Within PBEsol, CaAg₂Ga₂ (100) in #129 (thickness t = 8.6 Å) (remark: doubtful) is found to have an electronic DOS in a window of about ±0.2 eV centered on the Fermi energy of 0.531 states/eV per atom.
Within HSE06, ordered Ta₀.₅Nb₀.₅N (101̄0) in #189 (thickness t = 10.3 Å) is found to have an electronic DOS in a window of about ±0.2 eV centered on the Fermi energy of 0.300 states/eV per atom.
YScGe₂ in #26 was studied in SOGGA, where its electronic DOS in a window of about ±0.2 eV centered on the Fermi energy equals 0.487 states/eV per atom.
Y₄CuZn₂Ga (112̄0) in #166 (thickness t = 7.4 Å) was studied in PBEsol, where its electronic DOS in a window of about ±0.2 eV centered on the Fermi energy equals 0.871 states/eV per atom.
La₂CoAg in #11 was studied in LDA, where its electronic DOS in a window of about ±0.2 eV centered on the Fermi energy equals 0.708 states/eV per atom.
The (100) surface of Ti2Pt2Pd in P4/mbm (7.3 Å film) was studied in HSE06, where its electronic DOS in a window of about ±0.2 eV centered on the Fermi energy equals 0.582 states/eV per atom.
Within PBEsol, MgY₂Ga₂ (100) in #127 (thickness t = 7.3 Å) (remark: doubtful) is found to have an electronic DOS in a window of about ±0.2 eV centered on the Fermi energy of 1.055 states/eV per atom.
Sc₂HfGe₂ (100) in #127 (thickness t = 14.2 Å) was studied in AM05, where its electronic DOS in a window of about ±0.2 eV centered on the Fermi energy equals 1.163 states/eV per atom.
ScZr4N4 in I4/m was studied in r2SCAN, where its electronic DOS in a window of about ±0.2 eV centered on the Fermi energy equals 0.359 states/eV per atom.
The (110) surface of TiMo2 in I4/mmm (11.0 Å film) was studied in PBEsol, where its electronic DOS in a window of about ±0.2 eV centered on the Fermi energy equals 0.944 states/eV per atom.
Sc₃AgAl₃Ge₂ (101̄0) in #189 (thickness t = 11.7 Å) was studied in r2SCAN, where its electronic DOS in a window of about ±0.2 eV centered on the Fermi energy equals 0.495 states/eV per atom.
Within r2SCAN+D3(BJ)-ATM, Zr₃Zn₄In₂ in #12 is found to have an electronic DOS in a window of about ±0.2 eV centered on the Fermi energy of 0.399 states/eV per atom.
A slab cut parallel to the (100) plane of Sc₃SiN (~9 Å thick, indexed on the ordered crystal's axes, outermost Sc replaced by Lu) was studied in r2SCAN, where its electronic DOS in a window of about ±0.2 eV centered on the Fermi energy equals 0.790 states/eV per atom.
B2 ThSe (110) (thickness t = 10.2 Å) was studied in PBEsol, where its electronic DOS in a window of about ±0.2 eV centered on the Fermi energy equals 1.330 states/eV per atom.
SrPtAuSn₂ (100) in #129 (thickness t = 9.4 Å) was studied in TASK (remark: doubtful), where its electronic DOS in a window of about ±0.2 eV centered on the Fermi energy equals 0.458 states/eV per atom.
Within PBEsol+SOC, Pd₃Cu (0001) in #194 (thickness t = 4.4 Å) (remark: doubtful) is found to have an electronic DOS in a window of about ±0.2 eV centered on the Fermi energy of 1.424 states/eV per atom.
Ti₃FeRh₂ (110) in #123 (thickness t = 8.2 Å) was studied in PBEsol, where its electronic DOS in a window of about ±0.2 eV centered on the Fermi energy equals 0.890 states/eV per atom.
Within HSE06, TiCoNi₄Al₄ (010) in #8 (thickness t = 8.1 Å) is found to have an electronic DOS in a window of about ±0.2 eV centered on the Fermi energy of 0.381 states/eV per atom.
Within HSE06, Cs₂TcBr₆ (110) in #225 (thickness t = 7.4 Å) (remark: doubtful: the average over energy may be far from the value at the Fermi level itself, and can even change the other way) is found to have an electronic DOS in a window of about ±0.2 eV centered on the Fermi energy of 0.508 states/eV per atom.
The (110) surface of MgScPtAu in F-43m (6.9 Å film) was studied in HSE06, where its electronic DOS in a window of about ±0.2 eV centered on the Fermi energy equals 0.562 states/eV per atom.
A slab cut parallel to the (100) plane of Zr₄PtCu (about 10 Å thick, with niobium in place of the outermost zirconium) was studied in r2SCAN, where its electronic DOS in a window of about ±0.2 eV centered on the Fermi energy equals 0.962 states/eV per atom.
A (10-10) film of Sc3NiAl3Si2 (about 11 Å thick (on the ordered crystal's own axes), with Ti for the outermost Sc) was studied in LDA, where its electronic DOS in a window of about ±0.2 eV centered on the Fermi energy equals 0.584 states/eV per atom.
The (110) surface of HfTaC2 in P4/nmm (6.8 Å film) was studied in SG4, where its electronic DOS in a window of about ±0.2 eV centered on the Fermi energy equals 0.249 states/eV per atom.
Within r2SCAN, the (010) surface of Ta5Mo in Cmmm (20.8 Å film) is found to have an electronic DOS in a window of about ±0.2 eV centered on the Fermi energy of 1.128 states/eV per atom.
Within PBEsol, PdAu₂Sn₆ (100) in #12 (thickness t = 5.0 Å) is found to have an electronic DOS in a window of about ±0.2 eV centered on the Fermi energy of 0.505 states/eV per atom.
Within PBEsol, MnAl₂Ge (001) in #63 (thickness t = 7.9 Å) is found to have an electronic DOS in a window of about ±0.2 eV centered on the Fermi energy of 0.435 states/eV per atom, a spin polarization near the Fermi level of -48.63 % and a largest on-site spin moment of 0.467 μ_B.
A (0001) film of Ti2VMo2 (about 14 Å thick (on the ordered crystal's own axes), with Sc for the outermost Ti) was studied in PBEsol, where its electronic DOS in a window of about ±0.2 eV centered on the Fermi energy equals 1.110 states/eV per atom.
Y5CuGa4 in P4/mmm was studied in r2SCAN, where its electronic DOS in a window of about ±0.2 eV centered on the Fermi energy equals 0.571 states/eV per atom.
Ru₃GeSi₂ in #123 was studied in PBEsol, where its electronic DOS in a window of about ±0.2 eV centered on the Fermi energy equals 0.151 states/eV per atom.
Within PBEsol, the (001) surface of Ti5Co6Cu in Immm (18.1 Å film) is found to have an electronic DOS in a window of about ±0.2 eV centered on the Fermi energy of 0.813 states/eV per atom.
Fe₅Co₄Ni (101) in #83 (thickness t = 10.3 Å) was studied in PBEsol, where its electronic DOS in a window of about ±0.2 eV centered on the Fermi energy equals 0.817 states/eV per atom, its spin polarization near the Fermi level equals -60.39 % and its largest on-site spin moment equals 2.955 μ_B.
A slab cut parallel to the (110) plane of ScAuAgGa (about 9 Å thick, with copper in place of the outermost silver) was studied in BEEF-vdW, where its electronic DOS in a window of about ±0.2 eV centered on the Fermi energy equals 0.474 states/eV per atom.